Simulation summary

At the r2SCAN+rVV10 level, the reaction SiH2Cl* + H* → SiH2* + HCl(g) (elimination from an adsorbed fragment; the group's Cl leaves with the other site's H) at two neighbouring atoms of a step's edge (Si-SiH2Cl and Si-H) on otherwise hydrogen-covered silicon (001)-(2×1) surface with SB steps in the nonrebonded configuration (surface cell area 4.73 nm²) shows a zero-point correction to the activation barrier of -0.09 eV.

According to r2SCAN+rVV10, the ligand transfer F* + BBr3 → Br* + BFBr2, which hands Br to a top Si atom (originally bonded to 3 O and 1 F) on α-cristobalite SiO2(101) with 4.9 F per nm² (1.63 nm² cell) has a zero-point correction to the activation barrier (from the adsorbed state) of -0.02 eV, a zero-point correction to the transition-state energy (relative to the separated reactants) of -0.01 eV, a zero-point correction to the adsorption energy before reaction of 0.01 eV and a zero-point correction to the reaction energy (from the separated reactants to the separated products) of 0.00 eV.

At the r2SCAN+rVV10 level, the etch step *Ga + *OH + HI(g) → *Ga-I + H2O(g) (HI turning OH into H2O) on GaAs(110), with one OH on each top Ga and one H on each top As (1.35 nm² cell) (remark: the saddle covers only a later part of the step; the surface is metastable, as it has a lower form) shows a zero-point correction to the activation barrier (from the start of the path) of 0.01 eV and a zero-point correction to the transition-state energy (relative to the separated reactants) of 0.17 eV.

According to r2SCAN+rVV10, the etch step (*Ge)(*GeH)(*Si)Si(OH) + HF(g) + HF(g) → (*Ge)(*GeH)SiF(OH) + *SiH + HF(g) (HF breaking the Si-Si back bond, with a second HF as the proton's relay) on Si0.5Ge0.5(100), with OH on each dimer's Si and H on its Ge, on alternate sides of the row (at the Si that starts bonded to O at 1.66, Si at 2.36, Ge at 2.40 and Ge at 2.47 Å, whose 2.36 Å bond breaks, 1.22 nm² cell) (remark: one random arrangement of the alloy) has a zero-point correction to the activation barrier (from the adsorbed state) of -0.17 eV, a zero-point correction to the transition-state energy (relative to the separated reactants) of 0.00 eV, a zero-point correction to the co-adsorption energy of both molecules before reaction of 0.17 eV and a zero-point correction to the reaction energy (from the separated reactants to the separated products) of 0.03 eV.

According to r2SCAN+rVV10, the reaction Hf(NMe2)4 → Hf(NMe2)3* + NMe2* (dissociative adsorption) on bare m-HfO2(-111) (surface cell area 1.31 nm²) (remark: other bonds change too; the saddle covers only a later part of the step) has a zero-point correction to the activation barrier (from the adsorbed state) of -0.03 eV and a zero-point correction to the transition-state energy (relative to the separated reactants) of -0.04 eV.

According to r2SCAN+rVV10, the ligand transfer Cl* + Sn(acac)2 → acac* + SnCl(acac), which hands acac to a top Mg atom (originally bonded to 5 Cl) on (10-14) surface of MgCl2 (surface unit cell of 1.56 nm²) has a zero-point correction to the activation barrier (from the adsorbed state) of 0.00 eV, a zero-point correction to the transition-state energy (relative to the separated reactants) of 0.00 eV, a zero-point correction to the adsorption energy before reaction of 0 eV and a zero-point correction to the reaction energy (from the separated reactants to the separated products) of 0.00 eV.

According to r2SCAN+rVV10, the reaction SiH3Cl(g) → SiH3* + Cl* (dissociative adsorption) at two neighbouring top atoms (bare Si and bare Si) on 4H-SiC (0001) surface with the remaining sites H-covered (surface cell area 0.98 nm²) (remark: its electronic state is in doubt) has a zero-point correction to the activation barrier (from the adsorbed state) of -0.03 eV, a zero-point correction to the transition-state energy (relative to the separated reactants) of -0.01 eV, a zero-point correction to the adsorption energy before reaction of 0.02 eV and a zero-point correction to the reaction energy (from the separated reactants to the product) of 0.05 eV.

According to r2SCAN+rVV10, the etch step (*Ge)2(*GeH)Ge(OH) + HF(g) + H2O(g) → (*Ge)2(*GeH)GeF + H2O(g) + H2O(g) (HF replacing OH, with H2O as the proton's relay) on Ge(100)-(2×1):H,OH in which every dimer carries one OH and one H and every OH sits on the same side of the row (at a site where one Ge atom starts bonded to O at 1.80, Ge at 2.44, Ge at 2.45, Ge at 2.51 Å, 1.28 nm² cell) has a zero-point correction to the activation barrier (from the adsorbed state) of -0.03 eV, a zero-point correction to the transition-state energy (relative to the separated reactants) of 0.17 eV, a zero-point correction to the co-adsorption energy of both molecules before reaction of 0.20 eV and a zero-point correction to the reaction energy (from the separated reactants to the separated products) of 0.02 eV.

According to r2SCAN+rVV10, the etch step *Al + *NH2 + HF(g) → *Al-F + NH3(g) (HF turning NH2 into NH3) on AlN(0001) with 3 NH2 + 1 NH3 per four top-layer Al atoms, one on each (1.00 nm² supercell) (remark: the polar slab has an unscreened field; the saddle covers only a later part of the step) has a zero-point correction to the activation barrier (from the start of the path) of 0.04 eV and a zero-point correction to the transition-state energy (relative to the separated reactants) of 0.16 eV.

According to r2SCAN+rVV10, the etch step (*N)2(*NH)SiF + MeOH(g) → (*N)2SiF(OCH3)···*NH2 (MeOH adding across the Si-N back bond (to *NH)) on β-Si3N4(0001) with 6.0 NH2 and 6.0 NH per nm² (1.50 nm² cell) has a zero-point correction to the activation barrier (from the adsorbed state) of -0.11 eV, a zero-point correction to the transition-state energy (relative to the separated reactants) of -0.06 eV, a zero-point correction to the adsorption energy before reaction of 0.05 eV and a zero-point correction to the reaction energy (from the separated reactants to the product) of 0.10 eV.

According to r2SCAN+rVV10, the reaction O-Sn(OMe)3* + H2O → O-Sn(OH)(OMe)2* + MeOH (co-reactant's ligand exchange; following O-H* + Sn(OMe)4 → O-Sn(OMe)3* + MeOH; the grafted Sn is bonded to one O and one OH of the surface) on amorphous InGaZnO4 with 6.9 OH/nm² (surface cell area 1.16 nm²) (remark: one patch of a glass that a learned potential made) has a zero-point correction to the activation barrier (from the adsorbed state) of -0.04 eV, a zero-point correction to the transition-state energy (relative to the separated reactants) of 0.08 eV, a zero-point correction to the adsorption energy before reaction of 0.12 eV and a zero-point correction to the reaction energy (from the separated reactants to the separated products) of 0.09 eV.